Simulation summary

Calculations on B2Ni3O6 [Pnnm, no. 58] (double counting: following, kelvin: 600) with PBEsol+DMFT at 600 K yield a spectral weight on magnetic ions normalised to the total at the poorer edge of the DMFT energy gap, assigned 0 if there is no gap or a broad band sets it of 63 %.
Calculations on BeLi6O4 [P42/nmc, no. 137] with the RPA on the volume (on PBEsol's orbitals) yield a V_RPA of 7.84 Å³ per atom.